* ScTiFe2Co2 (space group Imm2): PBE enthalpy of formation -0.30 eV per atom
* tetragonal Li<sub>5</sub>Mn<sub>6</sub>N<sub>6</sub> (space group I4/mmm): r2SCAN enthalpy of formation -0.50 eV per atom
* orthorhombic caesium sulfate (space group Pnma): r2SCAN0 enthalpy of formation -2.07 eV per atom [experimental value: formation enthalpy = -2.1024 eV/atom (298 K)]
* CuMnFeSe3 (space group C222): r2SCAN enthalpy of formation -0.52 eV per atom